Calculated properties

At the r²SCAN level, VNi6Pt in P-6m2, hexagonal shows a net magnetic moment of 0.1 μB/atom.
According to r²SCAN, YB12 in Fm-3m, cubic has a permittivity at 633 nm (ε1) of 8.4 and a permittivity at 633 nm (ε2) of 5.3.
According to r²SCAN, Lu2AlSi2 in Immm, orthorhombic has an electrons per atom (filled shells, Lu 5d) of 2.4, a band centre from the Fermi level (filled shells, Lu 5d) of -2.38 eV, an electrons per atom (filled shells, Lu 4f) of 14, a band centre from the Fermi level (filled shells, Lu 4f) of -4.52 eV, an electrons per atom (filled shells, Al 3p) of 2.2 and a band centre from the Fermi level (filled shells, Al 3p) of -3.70 eV.
According to r²SCAN, Ba2RhPtZn6 in Fm-3m, cubic has a states at Fermi level with spin-orbit coupling of 0.23 per eV per atom.